formula & space group & case & method & result \\
\hline
Hf2RuTiO8 & Cmmm & on the lattice of Hf2ZrTiO8 & N12 & density of states within about 0.4 eV of the Fermi level 0.286 states/eV per atom; spin polarisation near the Fermi level -91.83 %; largest spin moment on one atom 1.407 μB \\
InAl5P4Bi2 & P3m1, no. 156 & - & DFT (PBEsol) & density of states within about 0.4 eV of the Fermi level 0.217 states/eV per atom \\